1. O₂ on the (111) surface of rhodium precovered with 3.0 CH₂CHCH₂ species per nm², supercell area of 1.01 nm²: r2SCAN+rVV10//rev-vdW-DF2 (remark: the same calculation in rev-vdW-DF2 missed its lab check on clean surfaces; the slab's lower magnetic state isn't used) ΔE_ads (negative for stable adsorption) -1.89 eV
2. gaseous MoH(CO)4⁺, singlet, cation of: tetracarbonylhydridomolybdenum: B2GP-PLYP-D3(BJ)//ωB97X-D3(BJ) singlet-to-triplet electronic energy change 0.51 eV
3. 3C-SiC, interstitial Ar atom: DD-RSH-CAM (remark: the carriers may be the host's own; a lower state may be missing; this method missed its lab check) highest stable charge state 2 e, lowest stable charge state 0.00 e
4. gaseous CoMe(CO)2, name: dicarbonyl(methyl)cobalt: ωB97M-V//ωB97X-D3(BJ) (remark: not checked against measurements; a ground state's spin is unsure) ionization energy (adiabatic) 7.52 eV
5. Al(CH₃) + H → Al + CH₄ (all species adsorbed on Al-terminated Al₃Ta(110)): RPBE//rev-vdW-DF2 (remark: this method puts whole depositions too far uphill) reaction energy for separately adsorbed reactants and products -0.72 eV
6. AlN (P63mc), cleavage on the (10-10) plane, wurtzite structure, cut between atomic planes 1.79 Å apart, with Al and N outermost on both sides: r2SCAN meta-GGA (remark: on a k-mesh that may miss the band edges) calculated energy gap Eg with the separation across the cleavage plane rigidly increased by 1.4 Å 2.64 eV, calculated energy gap Eg with the separation across the cleavage plane rigidly increased by 1.9 Å 2.12 eV, calculated energy gap Eg with the separation across the cleavage plane rigidly increased by 2.6 Å 1.80 eV, calculated energy gap Eg with the separation across the cleavage plane rigidly increased by 3.6 Å 1.69 eV
7. gas-phase reaction SiH3(CF3) → SiH2 + CHF3: r2SCAN-D4//PBE0-D3(BJ) reaction enthalpy change, ΔH_rxn (298 K) 221.2 kJ mol⁻¹
8. anatase-phase TiO₂ in which 2 Sc and 1 Mo replace Ti atoms in a cell of 8 formula units, lowest-energy configuration found, relaxed to zero stress, space group Cm: r2SCAN+rVV10 (remark: not checked against measurements) smallest unit-cell parameter 3.814 Å, second-longest unit-cell edge 3.821 Å, longest unit-cell edge 9.813 Å, volume per f.u. 35.75 Å^3, largest displacement magnitude u_max from ideal positions 0.16 Å
9. the gas-phase reaction SiH2Cl2 + NH3 → SiHCl2(NH2) + H2: ωB97M(2)//PBE0-D3(BJ) reaction enthalpy change, ΔH_rxn (298 K) -58.8 kJ mol⁻¹
10. amorphous In-Ga-Zn-O (In:Ga:Zn = 1:2:1), O atom (of a hydroxyl; neighbours Zn at 2.03 Å (which has 4 O), In at 2.14 Å (6 O), In at 2.44 Å (6 O); H at 0.973 Å; 0.97 Å from the defect) at interstitial H (charge +1; as a hydroxyl; nearest metals Zn at 2.4 Å, In at 2.6 Å, In at 2.6 Å, Ga at 2.9 Å and Ga at 3.0 Å), broadening = 1 eV, energy calibrated to expt. ZnO peak: LAK with a full core hole on r2SCAN geometries (remark: not checked against measurements; a learned potential made the glass) peak absorption cross section at the oxygen K edge (1st peak out of 2) 1.23 Mb, σ_abs at O K-edge peak 2 of 2 0.64 Mb
11. the aqueous half-reaction [Cr(OH)(H2O)5]²⁺ + H⁺ + e⁻ ⇌ [Cr(H2O)6]²⁺: r2SCAN-D4/SMD//B3LYP-D4 with 12 explicit outer waters (remark: the method's mean absolute error on like measurements is 0.30 V) E°_red (vs. SHE) -0.88 V
12. Cu(111) with no preadsorbed species, band of the skeletal bend at CH bonded to two C (mixed with the skeletal bend at CH bonded to two C and Cu; skeletal bend at C bonded to two C and N; the 5th highest in wavenumber of 5 such; one mode per cell) at the reacting site after the step aniline → NHPh* + H* (aniline dissociates at a bond to H), 0.9 nm² surface cell: rev-vdW-DF2 (remark: such values missed their lab check in r2SCAN+rVV10; the product may have lower forms) harmonic normal-mode frequency 394 cm-1
13. α-quartz SiO₂, interstitial N atom, total magnetic moment 1 μB for q = -2 and 0 μB for q = -3, metastable configuration at q = -3: HSE06 hybrid DFT (remark: one charge is never the lowest (negative U); an unsure charge correction; such values missed their lab check) relaxation energy in charge state -2, from the equilibrium geometry of charge state -3 2.15 eV, relaxation energy in charge state -3, from the equilibrium geometry of charge state -2 2.20 eV
14. gaseous c-C5F10, name: decafluorocyclopentane: ωB97X-D3(BJ) Hirshfeld charge on each F atom -0.07 e, minimum Hirshfeld charge on a single C atom 0.13 e, highest net charge on an individual carbon atom from Hirshfeld population analysis 0.14 e
15. aqueous conversion of [Ti(C6H5O3)(OH)3(H2O)] (distorted octahedral, singlet, ligand bound by 1 carbonyl O and 1 phenolic O) to [Ti(C6H5O3)(OH)3] (trigonal bipyramidal, singlet, ligand bound by 1 carbonyl O and 1 phenolic O), balanced by liquid water; ligand, in any protonation state: maltolate: ωB97M-V/SMD//B3LYP-D4 with no outer waters (remark: not checked against measurements) standard Gibbs free energy change at 25 °C -0.6 kJ mol⁻¹
16. TiTaN₂ (I4₁/amd, tetragonal), Ruᵢ migration, alloy with an ordered atomic arrangement: HSE06 on r2SCAN geometries (remark: not checked against measurements; a hybrid on so coarse a k-mesh is unreliable in a metal) migration barrier Em (∥ [010]) 1.10 eV
17. bare W(110), C atom (in C2H5; bonded to 3 H and C, and to W of the surface) of reacted GaEt3 (split into C4H10Ga (on W) and C2H5 (on W)), coverage 0.88 per nm²: RPBE ΔSCF on r2SCAN+rVV10 geometries (remark: its lab check passed, but had no case like this; other products may be lower) binding energy of the C 1s photoemission line (zero at the Fermi level, calibrated using one measured line) 285.29 eV
18. gaseous InF(NH2), name: amidofluoroindium: ωB97X-D3(BJ) zero-point energy 0.708 eV, ω_min (harmonic) 123 cm-1, harmonic wavenumber of the highest-frequency mode 3627 cm-1
19. Y₃Al₅O₁₂ garnet, substitutional Sb impurity at the Al site, Wyckoff 16a site, 6-fold coordinated by O, mean neighbour distance 1.92 Å: HSE06 hybrid DFT (remark: a further charge may be stable) highest stable charge state 2 e, lowest stable charge state 0.00 e
20. low-density amorphous structure of InGaZnO₄ at 4.75 grams per cubic centimetre, O atom (bonded to 2 In and 1 Ga; 2.97 Å from the defect) at an O vacancy holding one H (charge +1; as H on metal; the missing O was bonded to 2 In and 1 Ga; nearest metals Ga at 1.9 Å, In at 2.1 Å, In at 2.5 Å, Ga at 3.3 Å and In at 3.7 Å): HSE06 on r2SCAN geometries (remark: such values missed their lab check; a learned potential made the glass) electric quadrupole coupling constant C_Q of the O-17 nucleus 5.05 MHz
21. HfRe₂ (P6₃/mmc, hexagonal), geometry optimized at the r²SCAN level: r2SCAN + Boltzmann transport with a constant mean free path (remark: not checked against measurements) transverse orbital magnetoresistance Δρ/ρ at Bλ = 100 T nm (averaged over three axes) 0.93 %, transverse orbital magnetoresistance Δρ/ρ at Bλ = 1000 T nm (averaged over three axes) 31 %, longitudinal Lorentz-force magnetoresistance Δρ/ρ0 (three-axis mean, B × mean free path = 100 T nm) 0.29 %, longitudinal Lorentz-force magnetoresistance Δρ/ρ0 (three-axis mean, B × mean free path = 1000 T nm) 6.0 %
22. the aqueous cleavage of the Si-H bond of Si(GeH3)(OH)2-H (a cluster model of SiGe) by OH⁻, 3 further explicit waters, etchant at 1 mol/L, associative path: ωB97M-V/C-PCM//B3LYP-D4 (remark: this method missed its lab check) reactant-complex free energy at 25 °C, referenced to the free reactants -15.1 kJ mol⁻¹, ΔG of TS1 for Si-O bond formation at 25 °C with respect to the separate reactants 26.7 kJ mol⁻¹, Gibbs free energy of the intermediate (adduct) relative to the separated reactants at 25 °C -7.3 kJ mol⁻¹, relative Gibbs energy of TS2 (Si-H cleavage and H transfer, 25 °C, separated reactants = 0) 26.9 kJ mol⁻¹, ΔG of the product complex vs. separated reactants (25 °C) -105.5 kJ mol⁻¹
23. aqueous conversion of [Bi(OH)2(H2O)4]⁺ (roughly octahedral, singlet) to [Bi(OH)2(H2O)3]⁺ (square pyramidal, singlet), atom balance closed with H2O(liq): r2SCAN-D4/SMD//B3LYP-D4 with no outer waters (remark: not checked against measurements) standard Gibbs free energy change at 25 °C -11.0 kJ mol⁻¹
24. amorphous In-Ga-Zn oxide (In:Ga:Zn = 1:1:2), O atom (bonded to 4 Zn; 3.39 Å from the defect) at interstitial H (charge +1; as a hydroxyl; nearest metals Ga at 2.3 Å, Zn at 2.4 Å, Zn at 2.5 Å, Zn at 2.6 Å and In at 3.1 Å): HSE06 on r2SCAN geometries (remark: such values missed their lab check; a learned potential made the glass; the sign means little, as η is near 1) electric quadrupole coupling constant C_Q of the O-17 nucleus 2.45 MHz
25. α-quartz GeO₂ (P3₁21, trigonal), substitutional Sn impurity at the Ge site, atoms exchanged with reservoirs of the pure elements: HSE06 hybrid DFT (remark: not checked against measurements) ΔHf (EF = E_VBM + Eg/2) 1.20 eV, q minimizing the formation energy E_f(q) at EF = Eg/2 above the VBM 0.00 e, formation energy E_f of the defect with charge +1 for a Fermi level at the top of the valence band 0.90 eV, formation energy E_f of the defect with charge 0 for a Fermi level at the top of the valence band 1.20 eV
26. zinc-blende InAs, substitutional N impurity at the As site, charge-neutral: r2SCAN meta-GGA (remark: the host's gap nearly or wholly closes in this functional) spring constant along the N–In axis for each of the 4 nearest In atoms 4.5 eV/Å²
27. amorphous MoO3 with 4.1 OH per nm² (a model of molybdenum's native oxide), full inhibitor layer of butylphosphonic acid (bound by BuPO3H2 + OH* → PC4H10O3* + H2O), 1.46 nm² cell, 3.4 molecules per nm²: r2SCAN+rVV10 (remark: one patch of a glass that a learned potential made; sensitive to the site; some protons have moved) widest opening diameter with the most weakly bound molecule removed 2.6 Å, van der Waals footprint of the molecules as a fraction of the surface area 0.94, D_max of the openings in the layer 1.7 Å, mean height of the topmost atoms of the molecules above the surface 4.7 Å
28. gas-phase reaction Si(CH3)3(N(CH3)2) + Si(OH)(NH2)3 → Si(CH3)3(OSi(NH2)3) + HN(CH3)2, second reactant: a molecular model of a silanol on nitride; surface modeled: silicon nitride: transition-state theory with Eckart tunneling on PW6B95-D3(BJ)//ωB97X-D3(BJ) (remark: not checked against measurements) log10(k∞/cm³ molecule⁻¹ s⁻¹) at 100 °C -25.1, log10(k∞/cm³ molecule⁻¹ s⁻¹) at 200 °C -23.4, log10(k∞/cm³ molecule⁻¹ s⁻¹) at 300 °C -22.3, log10(k∞/cm³ molecule⁻¹ s⁻¹) at 400 °C -21.6
29. reaction cyclo[CCCHCHCH]* → CCHCHCHC* on Mo(110) precovered with 10.7 O per nm², supercell area of 1.12 nm²: optB88-vdW//rev-vdW-DF2 (remark: the same calculation in rev-vdW-DF2 missed its lab check on clean surfaces' barriers; the layer has a lower arrangement that the search missed; the barrier may be far too high, as the path may not begin at the reactant's lowest pose; the layer rearranges into a higher form than its reference, and a lower one may exist) ETS − EIS, with the adsorbed reactant as initial state 1.01 eV, coverage-induced shift of the transition-state energy from its clean-surface value, both relative to the gas phase 1.10 eV
30. the aqueous cleavage of the Si-H bond of Si(OH)3-H by F⁻, 3 further explicit waters, etchant at 1 mol/L, associative path: LC-ωPBE-D3(BJ)/SMD//B3LYP-D4 (remark: this method missed its lab check; in ωB97M-V/SMD it lies below a neighboring minimum, so is no barrier from that side) Gibbs free energy change at 25 °C from the isolated reactants to the third transition state (transfer of hydrogen) 57.7 kJ mol⁻¹
31. cyclo-[CCCHCHCH] on Al-terminated Al₃Ti(110): RPBE//rev-vdW-DF2 (remark: the same calculation in rev-vdW-DF2 missed its lab check) formation energy w.r.t. CH₄(g) + H₂(g) 7.27 eV
32. Ru (P63/mmc), step along [-12-10] (that of faces tilted towards (0001)) on the (10-11) surface, unreconstructed, terrace ending in a close pair of planes, one layer high, from the vicinal (10-12) surface with terraces 6.0 Å wide, lowest-energy edge termination in PBEsol, whose least coordinated atom is Ru with 7 neighbours: LDA on rescaled PBEsol geometries (remark: the same calculation in r2SCAN+rVV10 missed its lab check; depends on the convention for the terraces' area, here their perpendicular projection) E_step per period along the step 435 meV, step energy per unit length 162.8 meV/Å